Calculated properties

Task: estimate the PBEsol ΔSCF on r2SCAN+rVV10 geometries result for a surface Ta atom (bonded to 10 Ta, and to As of the adsorbate; level with the adsorbate-free surface's top heavy atom) beside reacted AsH3 (split into As (on Ta) and 3 × H (on Ta)) on clean Ta(110) surface (θ = 0.81 nm⁻²) (remark: its lab check passed, but had no case like this; other products may be lower).
Answer: Ta 4f7/2 binding energy (referenced to the Fermi level, calibrated to one measured line) 21.79 eV and ΔE$_B$(Ta 4f7/2) relative to the substrate line 0.22 eV